Simulation summary

PET-MAD-S 1.6 (machine-learned potential) predicts that SnMg₃Se₂Te₂ in No. 160 has a lowest zone-center optical phonon frequency (negative if imaginary) of 50.65 cm^-1.
DFT-PBEsol gives In₃VTi₄ in No. 139 a lowest zone-center optical phonon frequency (negative if imaginary) of 96.47 cm^-1.
PET-OMat-S+D3(BJ) (machine-learned potential) predicts that Al₃GaInSb₅ in No. 8 has a K0 of 50 GPa.
SevenNet-l3i5+D3(BJ) (machine-learned potential) predicts that AuFeIBr3 in P1 (remark: doubtful: it relaxed to a cell whose proportions differ from the given one's by over 8%) has a Hill-averaged shear modulus GH of 5.00 GPa, a modulus of elasticity (Hill average) of 13.06 GPa, a highest Γ-point phonon frequency of the simulation cell of 288.9 cm^-1, a Voigt-Reuss-Hill Poisson ratio ν_VRH of 0.306, an aggregate compressional wave velocity VP of 1.754 km s⁻¹ and a vt (polycrystal) of 0.928 km s⁻¹.